First-principles data

formula & functional & Stark shift ΔE$_{g}$ [meV] & applied gate bias [V] & capacitance equivalent thickness [nm] \\
\hline
CH$_{3}$–Ge$_{2}$–H film stretched by 1.5% with a 2D hole density of 8.5×10¹²/cm² & r2SCAN & 1 & -0.0846 & 1.72 \\
H|Si1Ge1|H with 6×10¹² holes per cm² & LDA (rigid bands) & -20 & -0.670 & 1.77 \\